DFT results

Within r²SCAN+rVV10, the etch step (*Si)2(*SiH)Si(OH) + HF(g) → (*Si)2SiF(OH) + *SiH2 (HF breaking the Si-Si dimer bond) on Si(100)-(2×1), with one H on each dimer atom (1.18 nm² cell) is found to have a Si-F distance at the transition state (a bond that the reaction forms) of 2.11 Å, a Si-H distance at the transition state (a bond that the reaction forms) of 1.92 Å, a F-H distance at the transition state (a bond that the reaction breaks) of 1.07 Å, a Si-Si distance at the transition state (a bond that the reaction breaks) of 3.06 Å and a lower bound on the transition state's imaginary frequency of 449 cm-1.
Within r²SCAN+rVV10, the etch step (*O)2SiF2 + COF2(g) → (*O)SiF3 + *OCOF (COF2 breaking the Si-O back bond) on amorphous SiO2 with 4.1 × 10¹⁴ F atoms/cm² (Si site, starting coordination 2 F (1.56, 1.58 Å) + 2 O (1.60, 1.61 Å), rupture of the 1.61 Å bond, lateral cell area 1.45 nm²) (remark: one patch of a glass that a learned potential made; one site of one small amorphous model; the surface is metastable, as it has a lower form) is found to have a Si-F distance at the transition state (a bond that the reaction forms) of 1.87 Å, a O-C distance at the transition state (a bond that the reaction forms) of 1.64 Å, a F-C distance at the transition state (a bond that the reaction breaks) of 1.68 Å, a Si-O distance at the transition state (a bond that the reaction breaks) of 1.76 Å and a lower bound on the transition state's imaginary frequency of 311 cm-1.